am-InGaZnO4, O atom (bonded to 2 In and 1 Ga; 2.86 Å from the defect) at an O vacancy (charge +2; the missing O was bonded to 3 In; nearest metals In at 2.1 Å, In at 2.2 Å, In at 2.2 Å, Zn at 3.0 Å and In at 3.2 Å) by HSE06 on r2SCAN geometries (remark: such values missed their lab check; a learned potential made the glass) => C_Q(¹⁷O) 5.28 MHz
gas-phase reaction SiMe2(NMe2)2 + HF → SiMe2F(NMe2) + HNMe2 by transition-state theory on PBE0-D3(BJ) (remark: not checked against measurements; the barrier from the reactants' complex may be much higher) => log10(k′/s⁻¹), with k′ the pseudo-first-order rate constant at 100 Pa co-reactant and 200 °C 0.7, log10(k′/s⁻¹), with k′ the pseudo-first-order rate constant at 100 Pa co-reactant and 300 °C 0.9, log10(k′/s⁻¹), with k′ the pseudo-first-order rate constant at 100 Pa co-reactant and 400 °C 1.1
the reaction cyclo[CH2CHCHCHCHCH]* → C6H6* + H* on Si-terminated C49-TiSi2(021) (axes a < c < b) by RPBE//rev-vdW-DF2 (remark: not checked against measurements; the surface itself rearranges) => ΔEr (each adsorbed species calculated separately) -0.94 eV
amorphous Ga2O3, O atom (neighbours Ga at 1.85 Å (which has 4 O), Ga at 1.87 Å (4 O), Ga at 1.98 Å (3 O); 2.47 Å from the defect) at an O vacancy (charge +1; the missing O was bonded to 3 Ga; nearest metals Ga at 1.6 Å, Ga at 2.8 Å, Ga at 2.9 Å, Ga at 3.2 Å and Ga at 3.3 Å) by HSE06 on r2SCAN geometries (remark: a learned potential made the glass; this form is never the stable one in HSE06) => s-orbital spin population in the atom's PAW sphere 0.015 electrons, p-electron spin moment of the atom within its PAW sphere 0.057 electrons
gas-phase ion-pair formation e⁻ + Ta(O)Me3 → Ta(O)Me2⁺ + CH3⁻ + e⁻ by PBE0-D3(BJ)//ωB97X-D3(BJ) (remark: not checked against measurements) => 0 K thermochemical threshold energy 10.77 eV
CCHCHCHO* → CCHCCHO* + H* on Mo(321) by rev-vdW-DF2 (remark: not checked against measurements) => ΔEr (each adsorbed species calculated separately) -0.45 eV
bare Cu(111), reaction HfCp(NMe2)3 → C11H22HfN3* + H* (by C-H scission; HfCp(NMe2)3 = (cyclopentadienyl)tris(dimethylamido)hafnium) at a full inhibitor layer of trichloro(propyl)silane (bound by Si(nPr)Cl3 → SiC3H7Cl2* + Cl*; 2.0 per nm²), 1.48 nm² cell, gas at 10 Pa by transition-state theory on optB88-vdW//r2SCAN+rVV10 (remark: not checked against measurements; the inhibitors move aside, over an unknown barrier; with estimated vibrations) => Arrhenius Ea of the reaction from the adsorbed state at 250 °C 0.59 eV, log10 of the forward rate constant from the adsorbed state (s⁻¹) at 250 °C 7.0, decadic logarithm of the reaction probability per incident molecule at 250 °C -3.0
the gas-phase dissociation VOCl → VCl + O by CCSD(T)//ωB97X-D3(BJ) (remark: not checked against measurements; some of this molecule's thresholds have a large triples correction) => bond dissociation energy D_0 6.80 eV
amorphous In-Ga-Zn oxide (In:Ga:Zn = 3:1:1), O atom (bonded to 2 In, 1 Ga and 1 Zn; 2.91 Å from the defect) at an O vacancy holding one H (charge -1; as H on metal; the missing O was bonded to 2 In and 2 Zn; nearest metals Zn at 2.0 Å, In at 2.3 Å, In at 2.4 Å, Ga at 2.5 Å and Zn at 2.6 Å) by DFT (r2SCAN) (remark: such values missed their lab check; a learned potential made the glass; it may ionize in a larger cell; metals trap two of the electrons, and in HSE06 such forms are almost never as stable as charge +1) => C_Q(¹⁷O) -2.64 MHz, EFG asymmetry parameter η 0.16
monoclinic (P21/c) HfO2 with Al on 6.25% of the cation sites, Sc on 6.25% of the cation sites and compensating vacancies on 3.12% of the O sites, stress-free, one quasi-random Hf28Al2Sc2O62 cell by r2SCAN+rVV10 (remark: not checked against measurements) => short lattice constant of the pseudocubic cell 5.102 Å, intermediate edge length of the pseudocubic cell 5.138 Å, long-axis lattice parameter of the pseudocubic cell 5.244 Å
gas-phase dissociation GeH2(iPr)⁺ → GeH2⁺ (as loosely held pieces) + iPr by ωB97M-V//ωB97X-D3(BJ) (remark: not checked against measurements) => dissociation energy D_0 3.51 eV
amorphous oxide of In and Zn in the atomic ratio 2:1, O atom (bonded to 3 In at 2.05 to 2.13 Å), sample 1, generated by quenching, no defect introduced by HSE06 on r2SCAN geometries (remark: such values missed their lab check; a learned potential made the glass) => C_Q(¹⁷O) 5.84 MHz
gas-phase reaction InH2(NHtBu) → InH2(NH2) + Me2C=CH2 by transition-state theory on CCSD(T)//PBE0-D3(BJ) (remark: not checked against measurements) => log10 of the high-pressure-limit rate constant in s⁻¹ at 200 °C -17.9, log10 of the high-pressure-limit rate constant in s⁻¹ at 300 °C -12.4, log10 of the high-pressure-limit rate constant in s⁻¹ at 400 °C -8.5
gaseous MoMe2⁻, sextet, anion of: dimethylmolybdenum by PBE0-D3(BJ)//ωB97X-D3(BJ) (remark: a ground state's spin is unsure) => electronic energy difference E(quartet) − E(sextet) 0.11 eV
Cu2O [Pn-3m], interstitial Ru by r2SCAN with HSE06 band edges (remark: a lower state may be missing; the guest may have taken a host atom's site; such peaks were too low in GaN) => free-to-bound emission peak (radiative hole capture, initial q = 0) 0.88 eV
aqueous conversion of [CoCl2(OH)(H2O)3] (octahedral, singlet) to [CoCl2(OH)(H2O)3] (octahedral, quintet) by ωB97M-V/SMD//B3LYP-D4 with no outer waters (remark: not checked against measurements; a closed shell was kept, though an open one is lower) => standard Gibbs energy change (ΔG°, 25 °C) 5.5 kJ/mol
MoH(NH3)Cp2 adsorbed on Mo/N-terminated β-Mo2N(001) by r2SCAN+rVV10//rev-vdW-DF2 (remark: the same calculation in rev-vdW-DF2 missed its lab check) => formation energy referenced to solid Mo and gas-phase CH4, NH3 and H2 8.86 eV
O-vacancy defect near the interface of an amorphous Al2O3 film on amorphous SiO2, 0.5 Å into a-Al2O3 from interface 2, 3 Al neighbors, EF = E_VBM(a-Al2O3), O2 molecule reference by HISS (remark: one site in one model; includes a wider rearrangement of the stack; not converged with the cell's size; a lower structure may be missing; not checked against measurements) => defect formation energy in charge state +2 -1.97 eV
asymmetric 43.1° grain boundary (3 -15 5)/(13 -9 3) (Σ37) in fcc Rh by PBEsol + Landauer transport (remark: the same calculation in r2SCAN missed its lab check) => AR 0.425 fΩ m², mean reflection coefficient for electrons arriving from the (3 -15 5) grain 50.3 %, mean reflection coefficient for electrons arriving from the (13 -9 3) grain 49.4 %, area-normalised Landauer conductance, G/A 1.171 ×10¹⁵ S/m²
silicon (100) surface in the 2×1 reconstruction with one hydrogen atom at each end of every dimer, etch step (*Si)2(*SiH)SiF + HF(g) + H2O(g) → (*Si)2SiF2 + *SiH2 + H2O(g) (HF breaking the Si-Si dimer bond, with H2O as the proton's relay; biaxially strained by -2%), 1.14 nm² supercell by RPBE//r2SCAN+rVV10 (remark: r2SCAN+rVV10 missed its lab check on barriers) => energy barrier from the adsorbed reactants to the transition state 1.50 eV, transition-state energy minus the sum of the isolated reactant energies 1.19 eV, reverse activation barrier with respect to the adsorbed final state 2.02 eV
gas-phase reaction AlEt2Cl → AlEt2 + Cl by PBE0-D3(BJ) (remark: not checked against measurements) => bond strength as the dissociation enthalpy at T = 298 K 499.9 kJ/mol, ΔS(298 K, 1 bar) for the reaction 131 J/(mol K)
a-Al2O3 with a surface OH coverage of 7.2 per nm², reaction [C4H4N]* + MoCl5 → Cl* + [C4H4N]MoCl4 at a full inhibitor layer of pyrrole (bound by pyrrole + OH* → C4H4N* + H2O; 2.7 per nm²), 1.11 nm² surface unit cell by HSE06-D3(BJ)//r2SCAN+rVV10 (remark: not checked against measurements; from a constrained structure, not a true saddle; its electronic state is in doubt; one patch of a glass that a learned potential made; the slab has a lower form) => transition-state level, with the zero of energy at the separated reactants 0.43 eV, Ea from the adsorbed state 2.14 eV
gaseous RuCpMe, name: (cyclopentadienyl)(methyl)ruthenium by ωB97M-V//ωB97X-D3(BJ) => ground-state spin multiplicity (2S + 1) 1
the gas-phase ion-pair formation e⁻ + HfEt(NMe2)2 → HfEt(NMe2)⁺ (rearranged) + NMe2⁻ + e⁻ by r2SCAN-D4//ωB97X-D3(BJ) (remark: not checked against measurements) => 0 K thermochemical threshold energy 9.11 eV